DFT results

With r²SCAN+rVV10//rev-vdW-DF2, we obtain for Si(CH3)(N(C(CH3)(NCH(CH3)2))(CH(CH3)2)) adsorbed on Cu(111) (remark: the same calculation in rev-vdW-DF2 missed its lab check) a formation energy (against CH4(g), SiH4(g), NH3(g) and H2(g)) of 6.39 eV.
With ωB97M-V/C-PCM//B3LYP-D4, we obtain for Ge–H bond scission by HF$_{2}$⁻(aq) in the GeH(GeH$_{3}$)$_{2}$-H cluster model of germanium (3 further explicit waters, etchant at 1 mol/L, direct path with no adduct) (remark: this method missed its lab check) a Gibbs energy of the reactant complex relative to the separated reactants (25 °C) of 43.3 kJ/mol, a Gibbs energy of the transition state relative to the separated reactants (Ge-F forms, Ge-H breaks and H transfer, 25 °C) of 140.2 kJ/mol and a Gibbs energy of the product complex relative to the separated reactants (25 °C) of 21.9 kJ/mol.